According to transition-state theory on ωB97M-V//r2SCAN+rVV10, the reaction Si(nBu)(OH)3 → C4H11O3Si* + H* (by O-H scission; Si(nBu)(OH)3 = butyltrihydroxysilane) on amorphous HfO₂ with 6.7 OH/nm² (A = 1.19 nm², P = 10 Pa) (remark: r2SCAN+rVV10 missed its lab check on sticking probabilities; one patch of a glass that a learned potential made; other bonds change too) has a log10 of the rate constant of the reaction from the adsorbed state in s⁻¹ (250 °C) of 10.5. At the harmonic transition-state theory on RPBE//rev-vdW-DF2 level, Ta(NH₂)Cl₄* → TaCl₄* + NH₂* on TaN(101̄1) (ε phase, N-term.) (remark: a bond is so stretched that an adsorbate may be little more than its pieces) shows a log10 of the forward rate constant in s⁻¹ (200 °C) of 12.0, a log10 of the forward rate constant in s⁻¹ (300 °C) of 12.2 and a log10 of the forward rate constant in s⁻¹ (400 °C) of 12.4. According to r2SCAN+rVV10//rev-vdW-DF2, adsorbed CHCCHC on Ru(101̄1) (remark: the same calculation in rev-vdW-DF2 missed its lab check) has a formation energy (against CH4(g) and H2(g)) of 3.67 eV. According to r2SCAN, threefold-coordinated Si atom bonded to two N and one O, close to the Si₂N₂O/Si(001) interface (3.5 Å into the amorphous Si2N2O from interface 1, total charge 0, reaction: Si• + H2O → Si-OH + H) (remark: one path at one site in one model; the released atom ends up bonded, not free; not checked against measurements) has a forward barrier of 1.12 eV, a reverse barrier of 1.26 eV and a reaction energy (final less initial state) of -0.14 eV. According to ωB97M-V//ωB97X-D3(BJ), gaseous WBr3⁺ (triplet, cation of: tungsten tribromide) (remark: the singlet is spin-contaminated, so the true gap may differ much; a ground state's spin is unsure) has an electronic energy of the singlet relative to the triplet of 0.05 eV. According to PBEsol ΔSCF on r2SCAN geometries, the Oᵢ-Zr_Si complex in α-quartz SiO₂ in P3₂21, No. 154 (charge -2, atom: Zr with 5 O at 1.96 to 2.04 Å, part of the defect) (remark: such values missed their lab check, which had only other elements) has a core-level Zr 3d binding-energy shift (relative to Zr on Si's site at charge 0) of -2.40 eV. According to r2SCAN, an O atom (bonded to 1 In, 1 Ga and 1 Zn; to 2 In, 1 Ga and 1 Zn without the defect; 2.96 Å from the defect) at an O vacancy (charge +2; the missing O was bonded to 1 In and 3 Zn; nearest metals Zn at 1.9 Å, Zn at 2.1 Å, In at 2.6 Å, Zn at 2.9 Å and Ga at 3.3 Å) in amorphous InGaZnO4 (cooled at 270 K/ps) (remark: such values missed their lab check; a learned potential made the glass; includes a lasting rearrangement of the glass; the sign means little, as η is near 1) has a quadrupole coupling C_Q of ¹⁷O of -2.11 MHz and a field-gradient asymmetry η of 0.97. According to LDA, Zr-doped wurtzite AlN with Zr on 6.25% of cation sites and charge-compensating vacancies on 2.08% of cation sites ((0001) layer biaxially strained by 0%, one Al₄₄Zr₃N₄₈ quasirandom cell, no configurational averaging) (remark: not checked against measurements) has a longitudinal sound speed along c at open circuit of 9.98 km/s. According to CCSD(T)//ωB97X-D3(BJ), the gas-phase dissociative electron attachment e⁻ + GeMe2(NH2)2 → GeMe(NH2)2 + CH3⁻ (remark: not checked against measurements) has a thermochemical threshold energy at 0 K of 3.34 eV. According to RPBE on r2SCAN+rVV10 geometries, the Pt(001)/P4mm-PbZr₀.₅Ti₀.₅O₃(001)/Pt(001) junction in short circuit (17 cation planes thick, ending in PbO, ordered alloy, fcc Pt strained to fit the film, abrupt single-domain model) (remark: the same calculation in HSE06 missed its lab check) has an electron barrier (interface that the polarization points away from) of 1.71 eV, an electron barrier (interface that the polarization points toward) of 1.25 eV, a hole barrier (interface that the polarization points away from) of 0.78 eV and a hole barrier (interface that the polarization points toward) of 1.24 eV. At the r2SCAN level, interstitial Na in cubic Sc2O3 in Ia-3 (in the lowest form on its migration path) (remark: not checked against measurements) shows a relaxation volume (charge +1, Fermi level at the valence band top) of 7.2 Å³ and a relaxation volume (charge +1, Fermi level at the conduction band bottom) of 8.6 Å³. At the r2SCAN molecular dynamics level, a PKA on the Mg sublattice of MgO in Fm3̄m, No. 225 (PKA bonded to 6 O, 184-atom supercell, T = 0 K, recoil about 3° off [111] and 52° from the direction to a bonded neighbor, impact parameter 0.2 Å with the O atom 3.6 Å ahead, single trajectory at a PKA energy of 67.5 eV) shows a kinetic energy of the struck atom (at 3.41 fs) of 63.80 eV, a kinetic energy of the struck atom (at 4.89 fs) of 60.66 eV, a kinetic energy of the struck atom (at 6.91 fs) of 56.56 eV, a kinetic energy of the struck atom (at 10.08 fs) of 47.06 eV, a kinetic energy of the struck atom (at 15.48 fs) of 2.44 eV and a kinetic energy of the struck atom (at 22.85 fs) of 0.94 eV. At the r2SCAN level, nitrogen substituting for oxygen in amorphous indium gallium zinc oxide (In:Ga:Zn = 10:1:1) (host O site (original neighbors: Ga 1.83 Å, Zn 1.94 Å, In 2.13 Å), Fermi level: CBM, references: 1/2 N₂, 1/2 O₂) (remark: a learned potential made the glass; not checked against measurements, and a related check on crystals missed; one site in one model; may include the glass's own relaxation) shows a formation energy (charge +1) of 4.94 eV and a formation energy (charge -1) of 5.05 eV. At the r2SCAN-D4//ωB97X-D3(BJ) level, the gas-phase dissociative electron attachment e⁻ + GaCl2(NH3) → GaCl(NH3) + Cl⁻ (remark: not checked against measurements) shows a thermochemical threshold energy at 0 K of -0.79 eV. At the DLPNO-CCSD(T)/CBS//B3LYP-D4 plus ωB97M-V/SMD solvation with no outer waters level, the anation of aqueous [HfF₂(H₂O)₆]²⁺ by F⁻ yielding [HfF₃(H₂O)₅]⁺ + H₂O (remark: the same calculation in ωB97M-V/SMD missed its lab check; the method's mean absolute error on like measurements is 9.5 log units; a structure keeps a stray imaginary mode) shows a log10 of the binding constant at 25 °C of 25.6. According to r2SCAN+rVV10, SiCl₄ on clean anatase TiO₂(101) (molecular adsorption, coverage 0.86 nm⁻²) (remark: at best metastable, as a reacted form is lower in r2SCAN+rVV10) has a shortest bond from adsorbate Cl to surface Ti of 3.03 Å and a largest change in Si-Cl bond length on adsorption of 0.019 Å. According to PBE0-D3(BJ)/SMD//B3LYP-D4 with no outer waters, the aqueous [Ge(OH)₅]⁻/[Ge(OH)₃]⁻ redox couple (reduction consumes 2 H⁺ and 2 e⁻ and releases 2 H₂O) (remark: the same calculation in ωB97M-V/SMD missed its lab check; the method's mean absolute error on like measurements is 0.38 V) has a standard reduction potential vs SHE of -0.11 V. At the r2SCAN level, vacancy-mediated Fe diffusion on the Al sublattice in 2H-AlN (path: the lowest for long-range travel within one plane, charge -3) (remark: a rival form or path lies close; the supercell may bias an open shell's anisotropy; not checked against measurements) shows a migration barrier at a hydrostatic volume change of -1.5% of 2.207 eV, a migration barrier at a hydrostatic volume change of +1.5% of 2.323 eV, a migration barrier at -2% biaxial strain in the (001) plane of 1.950 eV, a migration barrier at +2% biaxial strain in the (001) plane of 2.584 eV, a migration barrier at -1% strain under uniaxial stress along [100] in the most favourable orientation of 2.111 eV and a migration barrier at +1% strain under uniaxial stress along [100] in the most favourable orientation of 2.276 eV. At the PBEsol level, the Σ53 (720)[001] symmetric tilt grain boundary in diamond-cubic Si (remark: from thin grains and few k-points, so it can be tenths of an eV off) shows a highest occupied level relative to the bulk valence band maximum of -0.17 eV and a lowest empty level relative to the bulk conduction band minimum of 0.00 eV. At the detailed balance with unit sticking on r2SCAN+rVV10//rev-vdW-DF2 level, a CH₃ surface species on ScSi(010) with Sc and Si in the topmost layer (axis lengths c < a < b) (remark: the same calculation in rev-vdW-DF2 missed its lab check on binding energies; the program warned about an electronic state) shows a log10 of the desorption rate constant in s⁻¹ (200 °C) of -6.9, a log10 of the desorption rate constant in s⁻¹ (300 °C) of -3.0 and a log10 of the desorption rate constant in s⁻¹ (400 °C) of -0.3. According to B3LYP-D4/C-PCM with 12 explicit outer waters, the neutral complex [VCl₅(H₂O)] in water (S = 0 state in an octahedral environment) (remark: a species often fell apart among outer waters) has a mean bond length from V to Cl of 2.263 Å, a mean bond length from V to water of 1.935 Å, a number of hydrogen bonds donated to the outer waters of 2 and a number of hydrogen bonds accepted from the outer waters of 3. At the rev-vdW-DF2 level, the reaction Ti(CH3CH(CH3)O)4* + H* → Ti(CH3CH(CH3)O)3* + CH3CH(CH3)OH* on Al-terminated γ-TiAl(110) shows a Ti-O distance in the transition state (breaking bond) of 3.66 Å, a O-H distance in the transition state (forming bond) of 1.29 Å, a magnitude of the transition state's imaginary frequency (rigid slab) of 1248 cm-1, a net Bader charge on the adsorbate in the transition state of -1.44 e and a zero-point correction to the forward barrier of -0.09 eV. According to HSE06, the Nb_W-N_Se complex in 2H-WSe₂ (2H polytype, at the measured lattice, charge 0, Cs symmetry, local vibrational mode: the 2nd highest of 3, mainly a stretch of Nb-N) has a harmonic wavenumber of 595 cm-1. At the LAK on r2SCAN geometries level, a metal with a share of the trapped electrons at interstitial H (charge -1; with two electrons trapped on metals) in amorphous multicomponent oxide with In, Ga and Zn cations in a mole ratio of 2:1:1 (remark: such values missed their lab check, which had only other elements; a learned potential made the glass; most sites may ionize in a larger cell; some sites aren't minima in HSE06; most sites include a lasting rearrangement of the glass; most sites are probably less stable than at charge +1) shows a size of the quadrupole coupling C_Q of ¹¹⁵In (mean over the 7 sites where it's bonded to 5 O) of 248 MHz. At the RPBE level, the W surface vacancy on bcc W(211) (larger 165-site slab cell, bulk-terminated surface) (remark: not checked against measurements) shows a formation energy (against the bulk) of 1.04 eV. At the r2SCAN+rVV10 level, one molecule of CO on a suspended single-layer h-BN nanosheet with a V6 pore (one hexagon removed) whose 6 edge atoms are each decorated with one H shows a zero-point correction to the energy relative to the free gas (at the transition state for passing through) of 0.042 eV. According to PBEsol ΔSCF on r2SCAN+rVV10 geometries, an Al atom (bonded to 2 C and Cl, and to F of the surface) of intact adsorbed AlMe2Cl on amorphous Al₂O₃ bearing 7.2 fluorine atoms per square nanometer (at a coverage of 0.90/nm²) (remark: its lab check passed, but had no case like this; one small patch, and a learned potential made the glass; the surface is metastable, as it has a lower form; a bond of the surface opens) has a core-level Al 2p3/2 binding-energy shift (relative to the substrate's own line) of -0.99 eV. According to B2GP-PLYP-D3(BJ)//ωB97X-D3(BJ), the dissociation of gaseous B(NH₃) into B and NH₃ (remark: not checked against measurements; the neutral has a lower form) has a bond dissociation energy at 0 K of 0.51 eV. At the ωB97M-V/SMD//B3LYP-D4 level, the Si-O bond-breaking reaction between the SiON model cluster Si(NHSiH₃)₂(OH)-OSiH₃ and water in aqueous solution (associative route in pure H₂O, 3 explicit waters in addition to the reactants) (remark: this method missed its lab check) shows a Gibbs energy barrier at 25 °C (largest rise from the reactants or any minimum reached first) of 87.1 kJ/mol and a log10 of the Eyring rate per bond in s⁻¹ (25 °C, in pure water) of -2.5. At the r2SCAN+rVV10 level, Ti-doped tetragonal ZrO₂ (P42/nmc) with 6.25% of the cation sites substituted (epitaxial constraint: polar phase (111), biaxial strain 0%, orientation of lowest energy for this phase, 1 SQS, Zr₃₀Ti₂O₆₄) (remark: not checked against measurements) shows a shortest edge of the pseudocubic cell of 5.076 Å, a middle edge of the pseudocubic cell of 5.089 Å and a longest edge of the pseudocubic cell of 5.212 Å. At the ωB97X-D3(BJ) level, the transition state of the gas-phase oxidative addition CoCp(CO) + NH3 → CoH(NH2)Cp(CO) (S = 1 pathway) shows a magnitude of the imaginary frequency of 705 cm-1, a total Hirshfeld charge on the first reactant's atoms of 0.08 e and a net spin population on the first reactant's atoms of 1.91. According to B2GP-PLYP-D3(BJ)//ωB97X-D3(BJ), the gas-phase dissociative electron attachment e⁻ + BH2Br → BH2⁻ + Br (remark: not checked against measurements; a ground state's spin is unsure) has a thermochemical threshold energy at 0 K of 4.32 eV.